## rhombohedral CoBO3 in R-3c, #167, germanium-for-boron substitution
r2SCAN with HSE06 band edges results
transition level ε(+/0) measured from the VBM: 1.56 eV
transition level ε(+/0) measured down from the CBM: 1.70 eV

## tetragonal thorium nitride bromide in P4/nmm, #129, bromine-on-nitrogen antisite
r2SCAN+rVV10 with HSE06 band edges results
remark: further charges may be stable
transition level ε(2+/+) measured from the VBM: 3.30 eV
transition level ε(2+/+) measured down from the CBM: 0.32 eV

## ErMoO4Cl in C2/m, O on Cl's site
HSE results
remark: 4f levels left out
transition level ε(+/0) measured from the VBM: 1.93 eV
transition level ε(+/0) measured down from the CBM: 1.83 eV
transition level ε(0/-) measured from the VBM: 1.97 eV
transition level ε(0/-) measured down from the CBM: 1.78 eV

## tetragonal ordered BeTe0.6Se0.4 in I-4m2, #119, nitrogen-for-tellurium substitution, site 2c at 0 0.5 0.25
r2SCAN with HSE06 band edges results
transition level ε(0/-) measured from the VBM: 0.11 eV
transition level ε(0/-) measured down from the CBM: 2.55 eV

## α-quartz silica, sodium interstitial defect complexed with an aluminum-for-silicon substitution
PBE0 results
remark: the host may rearrange around Al_Si–Na_i(-2); some electrons of Al_Si–Na_i(-2) may be the host's own
transition level ε(0/2-) measured from the VBM: 7.92 eV

## YAl3N4 in Cm, Mg on Al's site, site 2a at 0.75 0 0.41
HSE results
remark: further charges may be stable
transition level ε(+/-) measured from the VBM: 0.84 eV
transition level ε(+/-) measured down from the CBM: 2.90 eV

## tetragonal SrMgSbF in P4/nmm, #129, hydrogen interstitial defect
HSE results
transition level ε(+/-) measured from the VBM: 0.64 eV
transition level ε(+/-) measured down from the CBM: 1.04 eV

## cubic hafnium(IV) nitride in I-43d, #220, oxygen-for-nitrogen substitution
HSE results
transition level ε(+/0) measured from the VBM: 1.95 eV
transition level ε(+/0) measured down from the CBM: 0.00 eV

## orthorhombic Cu2CdGeSe2S2 in Fmm2, #42, aluminum-for-germanium substitution
HSE results
transition level ε(0/-) measured from the VBM: 0.05 eV
transition level ε(0/-) measured down from the CBM: 1.17 eV

## K4Na2Si6O15 in C2/c, O vacancy, site 8f at 0.14 0.11 0.62
DD-RSH-CAM results
remark: further charges may be stable
transition level ε(2+/0) measured from the VBM: 5.38 eV
transition level ε(2+/0) measured down from the CBM: 3.65 eV

## moskvinite-(Y) (KNa2YSi6O15), magnesium-for-yttrium substitution
r2SCAN with HSE06 band edges results
remark: further charges may be stable
transition level ε(0/-) measured from the VBM: 2.20 eV
transition level ε(0/-) measured down from the CBM: 4.51 eV

## hexagonal Zr2N2Se in P6_3/mmc, #194, oxygen-for-nitrogen substitution
HSE results
transition level ε(+/0) measured from the VBM: 1.14 eV
transition level ε(+/0) measured down from the CBM: 0.01 eV